[DFT-PBEsol] Pt4Ni3Sn (I4/mmm): E_form = -0.21 eV atom⁻¹